First-principles data

- Ag4SiSe4 (No. 8): DFT-r2SCAN average electron effective mass 0.24 m₀
- Ge2Sb4S3Te5 (No. 8), Br on the S site (site 1 of 3), 1 in 9: DFT-r2SCAN (remark: doubtful: it includes the strain energy of another functional's geometry) substitution energy E_sub 0.22 eV
- Zn7Mg2Sr3 (No. 12): HSEsol density of states within about 0.4 eV of the Fermi energy 0.429 states/eV per atom
- In2AlPdRh2Zr3 (No. 38): PBEsol+DMFT largest lasting magnetic moment of any d shell in the paramagnetic regime 0.012 μ_B, maximum equal-time d-shell moment 1.226 μ_B, m*/m_band 1.021
- Zn5RhY6 (No. 65): DFT-HSE06 computed bandgap energy 0.00 eV
- TiRhCoIn (I-4m2), Mn substituting for Co, 1 in 8: DFT-PBEsol unit-cell edge length a 4.343 Å, c 6.139 Å, mean distance between the dopant and its 8 nearest neighbours 2.649 Å, ΔV/V (per-atom volumes) -0.134 %
- W2Nb3TaC3 (No. 156), neutral Nb on the Ta site, 36-atom cell: DFT-r2SCAN mean outward relaxation of the nearest neighbours around the defect 0.012 Å, largest displacement of a host atom 0.012 Å
- ScGeSe (No. 129), (100) surface plane, 5.5 Å film: DFT-PBEsol (remark: doubtful) density of states within about 0.2 eV of the Fermi energy 0.415 states/eV per atom
- PdPtSe2S2 (No. 12): SevenNet-l3i5 (machine-learned potential) (remark: doubtful: it includes the strain energy of another functional's geometry) formation enthalpy -0.30 eV atom⁻¹
- Sc3S2 (No. 166), (11-20) surface plane, 5.3 Å film: HISS work function φ 2.94 eV
- Cu2Ag2Pt3 (No. 12): DFT-r2SCAN unit-cell edge length a 8.896 Å, unit-cell parameter b 3.933 Å, c 5.938 Å, density 14.89 g/cm³, mean nearest-neighbour (NN) spacing 2.641 Å, average nearest-neighbor distance around Ag (CN = 12) 2.786 Å
- SnCdAg2S3Se (No. 8): BEEF-vdW computed E_gap (HOMO-LUMO) 0.168 eV
- V2Ta2CN3 (No. 156), (11-20) surface plane, 4.7 Å film: DFT-HSE06 (remark: doubtful: it includes the strain energy of another functional's geometry) surface energy γ 1.25 J m-2
- trisilver tetroxide, (010)-oriented film, about 9 Å thick: BLYP density of states within about 0.2 eV of the Fermi energy 0.603 states/eV per atom
- Cu4PdPt4 (No. 139), (110) surface plane, 11.3 Å film: TM work function φ 5.13 eV
- In3CuRh2La3 (No. 157), neutral Cu on the In site, 27-atom cell: N12 density of states within about 0.4 eV of the Fermi energy 0.699 states/eV per atom